CdSc2O4 (Fd-3m), carriers: electrons, per-atom: 0.1 by r2SCAN → superconducting critical temperature T_c with 0.1 added electrons per atom in r2SCAN 12.0 K, T_c (anisotropic, r2SCAN, 0.1 e⁻/atom doping) 18.0 K, r2SCAN electron-phonon coupling constant λ at a doping of 0.1 electrons per atom 0.92, Allen-Dynes logarithmic average frequency ω_ln for n-type doping of 0.1 carriers per atom, calculated with r2SCAN 17.9 meV
LaNpO₄ (P4/mmm, No. 123) by r2SCAN+U (remark: the magnetic order is undecided) → net magnetic moment μ 0.33 μB per atom
Be₄MoO₇ (F-43m, No. 216) by r2SCAN → mean atomic volume 9.1 A^3/atom
LiAgGa₂Se₄ (I-4, No. 82) by HSE06+D3 → ΔE_f -0.79 eV/atom